## Mg3ZnAl in C2/m, (110) surface, 8.3 Å film
DFT (r2SCAN) results
⟨d_NN⟩: 2.793 Å
slab thickness between the outermost nuclei: 8.295 Å
shortest interatomic contact: 2.694 Å

## Ca₃MgO₄ in #47, Zn_Mg center, 1 out of 4
DFT (r2SCAN) results
substitutional energy: 2.61 eV

## zinc-blende InN, Ni_In center, 3.7% Ni substitution
DFT (r2SCAN) results
remark: doubtful: the moment doesn't fit the electron count, so bands are partly filled on this k-mesh
cell spin magnetic moment: 2.75 Bohr magnetons
largest atomic spin magnetic moment: 1.737 Bohr magnetons

## TiNbMo₂ in #216, Nb_Ti⁰ center, 32 atoms per supercell, pure elements as reference
DFT (r2SCAN) results
E_form: -0.14 eV

## SnSi7C8 in Pmm2, Ge substituting for Si (site 5 of 5), 7.14% Ge
DFT (r2SCAN) results
theoretical widest gap in the density of states around E_F: 1.376 eV
theoretical gap between the highest occupied and lowest unoccupied levels: 1.376 eV

## NbVF₆ in #225, Mo_Nb center, 1 out of 4
r2SCAN+rVV10 results
remark: not the ground state
substitutional energy: 1.32 eV

## In5AsSb4 in R-3m
DFT (r2SCAN) results
density of states within about 0.2 eV of the Fermi energy: 0.572 states/eV per atom

## RhGa3 in P42/mnm
hybrid DFT (HSE06) results
density of states within about 0.4 eV of the Fermi energy: 0.154 states/eV per atom